Q: What does r2SCAN meta-GGA give for a Zn atom (bonded to 4 O; 3.71 Å from the defect) at an O vacancy (charge +2; the missing O was bonded to 1 Ga and 2 Zn; nearest metals Zn at 1.9 Å, Ga at 2.1 Å, Zn at 2.6 Å, Zn at 2.8 Å and Zn at 3.3 Å) in amorphous InGaZnO4 (remark: such values missed their lab check; a learned potential made the glass)?
A: The ⁶⁷Zn quadrupole coupling C_Q (eQV_zz/h) is 21.3 MHz and the η_Q is 0.69.